Computed values

Mg26SnSe27 (#225) by r2SCANh => energy of formation -1.45 eV/atom
theta-dinickel silicide by DFT (r2SCAN) => energy of formation -0.47 eV/atom; vs expt.: Ni2Si (anti-PbCl2 type, low-temperature form, Pnma): formation enthalpy = -132 kJ/mol (298 K)
Sr23Ca8CrO32 (#123) by r2SCAN0 => energy of formation -2.94 eV/atom
Ti3Tc2Cd (#123) by DFT (r2SCAN) => energy of formation -0.42 eV/atom
wurtzite-stannite Cu2HgGeS4 by DFT (r2SCAN) => energy of formation -0.38 eV/atom
Hf3SnO8 (#3) by DFT (r2SCAN) => energy of formation -3.29 eV/atom
Mg2Pd2Si (#71) by DFT (r2SCAN) => energy of formation -0.59 eV/atom
Bi5Al2O12 (#12) by DFT (r2SCAN) => energy of formation -1.67 eV/atom
MnAsS3 (#12) by r2SCAN+rVV10 => energy of formation -0.46 eV/atom
MgMnB2O5 (#2) by r2SCAN+U => energy of formation -2.68 eV/atom
ReCd8Zn7Si16P32 (#5) by DFT (r2SCAN) => energy of formation -0.29 eV/atom
CoSi4 (#139) by DFT (r2SCAN) => energy of formation -0.11 eV/atom
rock salt silver monofluoride (#225), ISPIN = 1 by DFT (r2SCAN) => energy of formation -1.14 eV/atom; vs expt.: AgF (Fm-3m): formation enthalpy = -203.8 kJ/mol, or -1.0559 eV/atom (298 K)
potassium tetrachromate (#7) by r2SCAN+U => energy of formation -1.75 eV/atom
Ca2Hg7 (#164) by DFT (r2SCAN) => energy of formation -0.36 eV/atom
Ti3Co4Cu (R-3m) by DFT (r2SCAN) => energy of formation -0.28 eV/atom